Simulation summary

Compound & Case & Theory & E$_f$ [eV] \\
\hline
pyrochlore Ta$_2$Cd$_2$O$_7$ & neutral point defect $\mathrm{V_{O}}$ (4-fold site), 44-atom simulation cell, with respect to the elemental phases & PBEsol & 3.72 \\